Calculated properties

At the ωB97M-V/SMD//B3LYP-D4 with no outer waters level, [Te(C₆H₆O₇)(OH)₂(H₂O)](aq) (distorted octahedral, singlet, ligand bound by 1 alcohol O and 2 carboxyl O, protonated at carboxyl O ×2; ligand, in any protonation state: citrate) shows a Te charge in Knizia's intrinsic atomic orbital scheme of 2.12 e, a q_IAO(cit) of -1.24 e, an OH2 ligand group charge from intrinsic atomic orbital analysis of 0.07 e, a mean IAO charge of the hydroxo ligands of -0.47 e and a charge of the most positive hydrogen atom in the intrinsic atomic orbital basis of 0.434 e.